compound; space group; method; average volume per atom [A^3/atom]
KRbO; P6̄2m, No. 189; r²SCAN+rVV10; 20.6
Ta₂PtS₆; C2/m, No. 12; r²SCAN; 20.6
Co₂Fr₅O₇; Fmmm, No. 69; r²SCAN+U; 27.0
VTcBr2Cl4; C2/m; r²SCAN+U+rVV10; 25.4